Simulation summary

Task: estimate the LDA result for an isolated sheet of B4P3N.
Answer: ionization potential 5.6 eV

Task: estimate the HSE06@PBE result for the (001) surface of monoclinic ZrO2 (P21/c) (5.2 Å film).
Answer: ionization potential 8.3 eV

Q: What does HSE06@PBE give for a (010)-oriented wurtzite-derived zinc silicon nitride surface (6.3 Å thick layer)?
A: The ionization potential is 7.1 eV.

Q: What does r2SCAN give for the (11-20) surface of In2Ga2AlAs5 (R3m) (4.2 Å film)?
A: The ionization potential is 5.5 eV.

Task: estimate the PBE0@PBE result for an isolated sheet of ordered In0.5Ga0.5S0.5Se0.5 (R3m) (3 layers thick) (remark: doubtful).
Answer: ionization potential 6.9 eV

Task: estimate the PBE result for neutral antisite S on the W sublattice in a sheet of WSSe (36-atom simulation cell) (remark: doubtful).
Answer: ionization potential 4.8 eV

Task: estimate the PBE0@PBE result for the (110) surface of GeSiO4 (C2221) (15.0 Å film).
Answer: ionization potential 10.0 eV

Task: estimate the HSE03 result for a (11-20)-oriented ordered Cd0.5Zn0.5S surface (R3m) (8.0 Å thick layer).
Answer: ionization potential 6.6 eV

Q: What does PBE give for a (010)-oriented Al3P2As surface (Imm2) (11.8 Å thick layer)?
A: The ionization potential is 5.5 eV.

Task: estimate the PBE result for the (110) surface of SnSiGe2 (I-42d) (4.2 Å film, hydrogen-capped).
Answer: ionization potential 5.0 eV

Task: estimate the TPSS result for the (001) surface of beta-TaNO (P21/c) (7.7 Å film).
Answer: ionization potential 6.8 eV

Q: What does HSE06+D3(BJ) give for a (110)-oriented Cs2YAgF6 surface (Fm-3m) (13.3 Å thick layer)?
A: The ionization potential is 7.1 eV.

Task: estimate the HSE06@PBE result for an isolated sheet of PbSe (lead selenide).
Answer: ionization potential 4.8 eV

Q: What does PBE give for a (100)-oriented Sr4CuCoN4 surface (C2/m) (18.6 Å thick layer)?
A: The ionization potential is 1.3 eV.

Q: What does PBE give for an isolated sheet of BiSbSeTe2?
A: The ionization potential is 5.2 eV.

Q: What does r2SCAN+D4 give for the (100) surface of alpha-CdSO4 (Pmn21) (16.4 Å film)?
A: The ionization potential is 8.0 eV.